Simulation summary

crystal, system, theory, remark, mean Ti polar displacement along the a axis [Å], site-averaged Ti polar displacement δ_b [Å], mean Ti polar displacement ⟨u_c⟩ [Å]
rutile-phase TiO2 containing 1 Mg in place of Ti and 1 vacant O site per 8 formula units, "+2% biaxially strained (110) film, most favorable arrangement found, P1 structure, a ≤ b in the ideal rutile setting", r2SCAN+rVV10, not checked against measurements; for one orientation of the dopants; undoped rutile TiO2 comes out much too soft; includes local shifts around the defects, 0.032, 0.045, 0.068
"perovskite CaTiO3:Ta,N (1 Ta_Ti + 1 N_O per 8 f.u.)", "stress-free P1 cell, most stable ordering found, pseudocubic frame with a ≤ b ≤ c", r2SCAN+rVV10, not checked against measurements; functionals disagree on how polar it is; includes local shifts around the defects, 0.027, 0.018, 0.049
rutile TiO2 with 1 Sb for Ti and 1 N for O in 8 formula units, "lowest arrangement found, stress-free, space group Imm2, the ideal rutile cell's axes a ≤ b", PBEsol, not checked against measurements; functionals disagree on how polar it is; undoped rutile TiO2 comes out much too soft; includes local shifts around the defects, 0.014, 0.014, 0.000
perovskite SrTiO3, "(111) film at +3% biaxial strain, space group Cc, pseudocubic axes a ≤ b ≤ c", LDA, not checked against measurements; omits the quantum motion that keeps real SrTiO3 non-polar, 0.094, 0.068, 0.073